DFT results

Hf2B3 [Cmcm], Al substituting for B (site 3 of 3), 1 in 30 by PET-OMat-S (machine-learned potential) -> energy of substitution 2.41 eV